Simulation summary

1. Ni15AlGe4 in P4/mmm: DFT (r2SCAN) maximum ρλ over the transport axes 46.6 ×10⁻¹⁶ Ω m², spin polarization of the current 27 %
2. SnCaAs in No. 129: r2SCAN+rVV10 reflectivity at 450 nm 37 %, reflectivity at 550 nm 42 %, reflectivity at 633 nm 45 %, reflectivity at 650 nm 44 %
3. KEuSO$_{4}$F in No. 2: DFT (r2SCAN) Eu quadrupolar coupling constant C$_{Q}$ (absolute value) 227 MHz, highest NQR transition frequency for Eu 64.5 MHz, S-site V$_{zz}$ 0.72 ×10²¹ V/m², η of the EFG at S 0.82, S quadrupolar coupling constant C$_{Q}$ (absolute value) 1.20 MHz, highest NQR transition frequency for S 0.664 MHz
4. InY$_{2}$CsSe$_{4}$ in No. 187: hybrid DFT (HSE06) computed smallest direct gap 2.63 eV, computed electronic band gap E$_{g}$ with SOC included 1.80 eV
5. Pt3AuBe2 in P4/mmm: DFT (r2SCAN) C$_{abs}$/V of a small sphere in water (400–700 nm) 18 μm²/μm³, C$_{abs}$/V of a small sphere in water (700–1350 nm) 4.6 μm²/μm³
6. SnFe$_{3}$Ge in No. 166: DFT (r2SCAN) Drude plasma frequency 3.46 eV, Fermi-surface rms average of v$_{F}$ 3.35 ×10⁵ m/s, ρ$_{0λ}$ product 16.1 ×10⁻¹⁶ Ω m², lowest plasma frequency ω$_{p}$ 3.17 eV, max. plasma freq. 3.59 eV, ρλ product along the best axis 15.1 ×10⁻¹⁶ Ω m²
7. YPbCsI$_{6}$ in No. 149: hybrid DFT (HSE06) computed smallest direct gap 3.97 eV, computed electronic band gap E$_{g}$ with SOC included 3.09 eV, computed direct band gap with SOC 3.09 eV
8. UCs$_{4}$S$_{5}$ in No. 79: r2SCAN+rVV10 number of electrons in occupied 5p states per Cs atom 6.0, mean energy of the filled cesium 5p states measured from the valence band edge -7.83 eV, number of electrons in occupied 6d states per U atom 2.9, number of electrons in occupied 5f states per U atom 2.7, mean energy of the filled uranium 5f states measured from the valence band edge -1.02 eV, number of electrons in occupied 3p states per S atom 4.7
9. ZnEuB$_{5}$O$_{10}$ in No. 14: DFT (r2SCAN) width of the fully spin-polarized energy window below the VBM 0.15 eV, energy of the other spin channel's band edge above the conduction band minimum 3.90 eV
10. Ga$_{2}$ZnPt$_{2}$Sr in No. 164: DFT (r2SCAN) maximum ρλ over the transport axes 46.2 ×10⁻¹⁶ Ω m²
11. Ni$_{3}$Nb$_{2}$B$_{2}$ in No. 65: DFT (r2SCAN) partial DOS of Nb 4d states at E$_{F}$ per eV and Nb atom 0.69, partial DOS of Ni 3d states at E$_{F}$ per eV and Ni atom 0.64, partial DOS of B 2p states at E$_{F}$ per eV and B atom 0.078
12. Ti$_{2}$CuLa$_{5}$O$_{7}$S$_{5}$ in No. 62: DFT (r2SCAN) CBM effective mass 3.40 m₀